We ran B3LYP-D4/C-PCM on the first transition state in the aqueous cleavage of the Si-O bond of Si(OH)2-O in the ring Si(OH)2O(Si(OH)2O)3 (a cluster model of SiO2) by acid hydrolysis with H3O⁺ (3 further explicit waters, etchant at 1 mol/L, associative path; at this point: Si-O forms) and found that its distance between the central Si and the leaving O is 1.673 Å, its abs(ν_imag) is 125 cm⁻¹, its incipient Si–O bond length is 2.276 Å and its bond angle between the attacking and departing groups is 178 deg.
We ran B3LYP-D4/C-PCM on the first intermediate in the aqueous cleavage of the Si-O bond of Si(OH)3-OB(OH)3⁻ (a cluster model of borosilicate glass) by water (helped by H3PO4) (3 further explicit waters, etchant at 1 mol/L, associative path; at this point: adduct) and found that its distance between the central Si and the leaving O is 1.769 Å.